| compound | symmetry | theory | calculated smallest valence-to-conduction band separation at the same k-point [eV] | calculated band-gap energy (incl. SOC) [eV] |
|---|---|---|---|---|
| CrICl2 | C2/m | HSE06 | 2.80 | 2.68 |